Computed values

crystal, system, theory, remark, result
a-SiO2 with a surface OH coverage of 4.1 per nm², "(cyclopentadienyl)tris(dimethylamido)hafnium adsorbed on a full inhibitor layer of CF3COOH (bound by CF3COOH + OH* → C2O2F3* + H2O; 3.4 per nm²), less one molecule per cell,, 1.45 nm² cell", transition-state theory on optB88-vdW//r2SCAN+rVV10, not checked against measurements; one patch of a glass that a learned potential made; the slab has a lower form; with estimated vibrations, "Arrhenius parameter Ea of molecular desorption at 250 °C 0.98 eV; log10[k_des,mol (s⁻¹)] at 150 °C 7.4; log10[k_des,mol (s⁻¹)] at 250 °C 9.6; log10[k_des,mol (s⁻¹)] at 350 °C 11.1"
"clean, unfunctionalized surface of amorphous HfO2", "tricarbonyl(trimethylenemethane)ruthenium adsorbed on a full inhibitor layer of aniline (bound by aniline → C6H6N* + H*; 1.7 per nm²), 1.19 nm² cell", transition-state theory on optB88-vdW//r2SCAN+rVV10, not checked against measurements; one patch of a glass that a learned potential made; with estimated vibrations, "Arrhenius parameter Ea of molecular desorption at 250 °C 0.81 eV; log10[k_des,mol (s⁻¹)] at 150 °C 7.8; log10[k_des,mol (s⁻¹)] at 250 °C 9.7; log10[k_des,mol (s⁻¹)] at 350 °C 11.0"
0.50 ML O/W(110) in the (2×1) phase (3-fold hollow sites), "MoO2Cl2 adsorbed, 1.13 nm² cell", transition-state theory on optB88-vdW//r2SCAN+rVV10, not checked against measurements; a bond of the adsorbed molecule is much longer than in the gas, "Arrhenius parameter Ea of molecular desorption at 250 °C 1.95 eV; log10[k_des,mol (s⁻¹)] at 150 °C -4.4; log10[k_des,mol (s⁻¹)] at 250 °C 0.0; log10[k_des,mol (s⁻¹)] at 350 °C 3.0; log10[k_des,mol (s⁻¹)] at 450 °C 5.1"